Calculated properties

formula & symmetry & system & functional & remark & result \\
\hline
amorphous InGaZnO₄ quenched at 3 K/ps & - & O atom (bonded to 1 In and 2 Ga; 2.77 Å from the defect) at interstitial H (charge -1; as a hydroxyl; nearest metals Ga at 2.3 Å, Ga at 2.5 Å, In at 2.7 Å, In at 2.9 Å and Ga at 2.9 Å) & DFT (r2SCAN) & such values missed their lab check; a learned potential made the glass; it may ionize in a larger cell; metals trap two of the electrons, and in HSE06 such forms are almost never as stable as charge +1; includes a lasting rearrangement of the glass & C_Q (e²qQ/h) of ¹⁷O 5.73 MHz; asymmetry ηQ of the quadrupole coupling tensor 0.45 \\
thermal ALD of NiSi on Ni/Si-terminated NiSi(111) from Ni(CH2CHCH2)Cp, then SiH2Cl2 & - & doses: 10 Pa for 2 s then 100 Pa for 10 s, with 5 s purges & a mean-field microkinetic model on RPBE//rev-vdW-DF2 (worse than guessing on published processes) & this model missed its lab check; the model has no sink for the precursor's carbon, so any that stays limits growth; no growth of NiSi; that may be false, as this functional puts deposition too far uphill & net growth per cycle (GPC) of Ni at 100 °C 0.00 atoms/nm²; net growth per cycle (GPC) of Si at 100 °C 0.00 atoms/nm² \\
amorphous In-Ga-Zn oxide (In:Ga:Zn = 3:2:1) & - & In atom (neighbours O at 2.03, 2.07, 2.11 and 2.17 Å; nearest metal Ga at 3.24 Å; 4.17 Å from the defect) at an O vacancy (charge +1; the missing O was bonded to 1 In, 2 Ga and 1 Zn; nearest metals In at 2.0 Å, Ga at 2.0 Å, Zn at 2.5 Å, Ga at 2.5 Å and Ga at 3.5 Å) & HSE06 on r2SCAN geometries & a learned potential made the glass; this form is never the stable one in HSE06 & Ns↑ − Ns↓ in the atom's PAW sphere -0.001 electrons; p-orbital spin population in the atom's PAW sphere -0.002 electrons; d component of the site-projected spin magnetisation (PAW sphere) 0.000 electrons \\
Al(CH3)2Cp adsorbed on Al-terminated θ-CuAl2(001) & - & - & rev-vdW-DF2 & - & ZPE change on adsorption -0.04 eV; net QTAIM charge on the adsorbate -1.64 e; ΔΦ_ads at an area of 1.46 nm² per adsorbate -0.29 eV; wavenumber of the stiffest harmonic adsorbate mode 3081 cm-1 \\
LuNi2Ge2 & I4/mmm & (001) top surface, current in that plane and perpendicular to [100], single crystal with fully diffuse surfaces & r2SCAN + a Boltzmann size-effect model & not checked against measurements; its bulk resistivity comes from a calculation that missed its lab check & ρ(295 K) of a square wire, w = h = 5 nm 59.0 uOhm cm; ρ(295 K) of a square wire, w = h = 10 nm 44.6 uOhm cm; ρ(295 K) of a square wire, w = h = 20 nm 37.3 uOhm cm \\
mono-Cl-terminated Si(100)-(2×1) (one Cl bonded to each dimer atom) & - & etch step (*Ge)SiCl3 + Cl(g) → *Ge• + SiCl4(g) (Cl• breaking the last Si-Ge back bond, from the Si side; once the site has reacted with 2 Cl2; Ge in place of three of the site's Si neighbours), 1.18 nm² surface cell & transition-state theory on r2SCAN+rVV10 & this method missed its lab check on barriers; a lower path may exist; includes the strain of a crowded layer; semilocal DFT tends to lower or remove radicals' barriers; without the halogen atom's spin-orbit coupling & lg(r/s⁻¹) per free surface site at 25 °C, starting from the gas at a pressure of 1 Torr 3.2; lg(r/s⁻¹) per free surface site at 250 °C, starting from the gas at a pressure of 1 Torr 3.9; lg(r/s⁻¹) per free surface site at 600 °C, starting from the gas at a pressure of 1 Torr 4.3 \\
one Ca atom on free-standing pristine monolayer InSe & - & - & RPBE on r2SCAN+rVV10 geometries & the same calculation in r2SCAN+rVV10 missed its lab check & E_sheet + E_free atom − E_sheet+atom at the most stable site 2.66 eV \\
the gas-phase dissociation Sn(OMe)4⁻ → Sn(OMe)3⁻ + OCH3 & - & - & ωB97M-V//ωB97X-D3(BJ) & not checked against measurements & 0 K dissociation energy 1.08 eV \\